Hf2Mo2C3 (C2/m), (001) surface, 15.6 Å film | HSE06 | calculated band gap 0.00 eV
Ca3Mg7Zn2 intermetallic (C2/m) | PBEsol | a-axis length 10.49 Å | cell length b 6.059 Å | c 10.02 Å
Cd2ZnS2Te (Imm2), (010) surface, 8.4 Å film | HSE06 | calculated band gap 1.75 eV
Ti2Rh (Cmcm), neutral Rh vacancy, 36-atom cell | BEEF-vdW | D(E) averaged from about 0.4 eV below to about 0.4 eV above E_F 0.982 states/eV per atom
Ni2Cu5 intermetallic (Immm) | PBEsol+DMFT | maximum long-time d-shell magnetic moment in the paramagnetic phase 0.173 Bohr magnetons | largest instantaneous d-shell magnetic moment 0.973 Bohr magnetons | QP mass enhancement 1.512
BaZn2InSn intermetallic, (100) surface slab, slab thickness of about 9 Å, indexed in the ordered cell, In atoms nearest the surface replaced with Ag | SOGGA | calculated band gap 0.00 eV
Ru3Pt5 intermetallic (P4/mmm), substitutional Ag on the Ru site (site 2 of 2), dopant: Ag, 16.7% | HISS | D(E) averaged from about 0.4 eV below to about 0.4 eV above E_F 0.692 states/eV per atom
Ga6NP3As2 (Pm), substitutional Hg on the Ga site (site 5 of 6), 1 out of 12 | r2SCAN | a-axis length 6.635 Å | cell length b 3.821 Å | c 9.384 Å | average bond length at the dopant site (4 nearest neighbors) 2.506 Å | relative change in volume per atom 2.333 %
BaSrAu6Ga4 intermetallic (P6/mmm) | TM (remark: doubtful: it includes the strain energy of another functional's geometry) | formation energy per atom -0.42 eV per atom
SnGe2Si5 (P-42m), neutral Cu interstitial, 32-atom host supercell, chemical potentials taken from the elemental phases | OFR2 (remark: doubtful: it includes the strain energy of another functional's geometry) | defect formation enthalpy ΔH_f 1.58 eV
strontium calcium germanide SrCaGe (P4/nmm), (100) surface, d_slab = 17.1 Å | r2SCAN | conduction band minimum below the vacuum level 2.48 eV
In3PAs2 (Pm), substitutional Ge on the P site (site 1 of 2), 1 out of 4 | r2SCAN | substitution energy 1.45 eV
FeC6Sn2N6 (P-3), 2D sheet, 1-layer-thick film | revTPSS | VBM depth below vacuum 5.52 eV
AuN2Te (P-1) | r2SCAN+D3(BJ) | K_0 11 GPa
aluminum telluride Al2Te5 (I4/m) | DD-r2SCANH | calculated band gap 1.89 eV
Mn3Co2 intermetallic (C2/c) | r2SCAN | K_0 307 GPa
La2SeS (P4/mmm), substitutional P on the S site, 1 out of 8 | PBEsol | D(E) averaged from about 0.4 eV below to about 0.4 eV above E_F 0.564 states/eV per atom
RhCo intermetallic (P-3m1) | SOGGA | D(E) averaged from about 0.2 eV below to about 0.2 eV above E_F 1.317 states/eV per atom | spin polarization P close to the Fermi level -19.87 % | maximum local spin moment 1.710 Bohr magnetons
sodium silver iodide Na4AgI5 (R-3m), (11-20) surface, d_slab = 8.9 Å | PET-OMat-S (machine-learned potential) | specific surface energy 0.13 J m⁻²
BaRhIrSn2 intermetallic (P4/nmm), neutral Ir-on-Rh antisite defect, 30-atom host supercell, chemical potentials taken from the elemental phases | r2SCAN+SOC (remark: doubtful: it includes the strain energy of another functional's geometry) | defect formation enthalpy ΔH_f 0.49 eV
sodium silver aluminum selenide NaAgAl2Se4 (I-4) | LDA | transverse wave speed c_T in a polycrystalline solid 1.600 km/s | Debye temperature Θ_D from the average sound velocity 186.0 K
La2OS2 (Ibam), Cl substituting for O, 1 in 6 | HSE06 | calculated largest energy gap near the Fermi level 1.839 eV | calculated gap between the highest occupied and lowest unoccupied levels 0.000 eV
La6NiSn2 intermetallic (Fm-3m), (111) surface, d_slab = 17.6 Å | LDA | D(E) averaged from about 0.2 eV below to about 0.2 eV above E_F 1.135 states/eV per atom
lithium lanthanum iron oxide LiLa2FeO6 (R-3), substitutional Ir on the Fe site, 1 out of 4 | r2SCAN (remark: not the ground state) | calculated gap between the highest occupied and lowest unoccupied levels 0.000 eV
lanthanum indium oxide La4In2O (I4/mmm), (100) surface, d_slab = 9.8 Å | r2SCAN | calculated band gap 0.00 eV
YRhPdIn intermetallic (F-43m) | N12 | D(E) averaged from about 0.4 eV below to about 0.4 eV above E_F 0.627 states/eV per atom
ScPtSn intermetallic (P63mc), (10-10) surface, d_slab = 7.8 Å | r2SCAN | E_vac − E_F 4.72 eV
W3MoCu2Al10 intermetallic (P4/mmm), substitutional Zn on the Al site (next to 6 Al, 2 Cu, 1 Mo and 3 W), 1 out of 20 | r2SCAN | D(E) averaged from about 0.4 eV below to about 0.4 eV above E_F 0.167 states/eV per atom
PuRh3 intermetallic (Pm-3m), (111) surface, d_slab = 11.4 Å | MACE-MPA-0 (machine-learned potential) | specific surface energy 1.55 J m⁻²
sodium scandium silver fluoride Na2ScAgF6 (R3), substitutional Cl on the F site (4-fold site), 1 out of 24 | HSE06 | calculated largest energy gap near the Fermi level 4.729 eV | calculated gap between the highest occupied and lowest unoccupied levels 4.729 eV
Ta4PtNi intermetallic (P4/mcc) | PBEsol (remark: without LO-TO splitting) | highest Γ-point phonon frequency 304 1/cm
barium calcium tantalum oxide Ba4CaTa3O12 (Im-3m), substitutional C on the O site (next to 1 Ta), dopant: C, 4.17% | r2SCAN | D(E) averaged from about 0.4 eV below to about 0.4 eV above E_F 0.005 states/eV per atom